Cd6TeSSe4 [Cm] | PBEsol | electron effective mass 0.06 electron masses
orthorhombic RbYCdAs₂ [Cmc2₁] | PBE+rVV10L (remark: doubtful) | electron effective mass 0.34 electron masses
monoclinic ordered Sb₂Se₀.₅Te₂.₅ [Cm] | PBE+D3(BJ) | electron effective mass 0.14 electron masses
CdSnI3Br [Cm] | LDA | electron effective mass 0.38 electron masses
monoclinic Pb₃ZrTiSnO₉ [Pm] | LDA (remark: doubtful) | electron effective mass 3.05 electron masses
monoclinic ordered Sc₀.₅In₀.₁₂₅Ga₀.₃₇₅N [P2/m] | r2SCAN | electron effective mass 0.17 electron masses
orthorhombic ordered AlP₀.₈As₀.₂ [Imm2] | PBEsol (remark: doubtful) | electron effective mass 0.31 electron masses
monoclinic In₅GaSe₆ [Cm] | r2SCAN+D3(BJ) | electron effective mass 0.12 electron masses
In3Al2P4Sb [Cm] | PBEsol | electron effective mass 0.09 electron masses
monoclinic ordered InBr₀.₇₅Cl₀.₂₅ [Cm] | revTPSS | electron effective mass 0.24 electron masses
monoclinic ordered CaMg₀.₅Cd₀.₅Si₂O₆ [C2] | LDA | electron effective mass 0.44 electron masses
orthorhombic Al₃As₂Sb [Imm2] | PBE | electron effective mass 0.34 electron masses
2H-WS2 [P63/mmc] | rev-vdW-DF2 | electron effective mass 0.52 electron masses
hexagonal CaMg₂S₃O₁₂ [P6₃/m] | LDA | electron effective mass 0.72 electron masses
monoclinic Hf₂SnS₆ [C2/m] | r2SCAN+rVV10 (remark: doubtful) | electron effective mass 0.62 electron masses
hexagonal SnO₂ (tin dioxide) [P6₃mc] | LDA | electron effective mass 0.24 electron masses; vs measured: SnO2 (P42/mnm): electron mass = 0.3 m_e (density-of-states)